Computed values

KSnSb (P63mc); r²SCAN with spin-orbit coupling; share of the conduction edge's spins on one axis in r2SCAN 50 %; valley splitting of the valence edge in r2SCAN 0.000 meV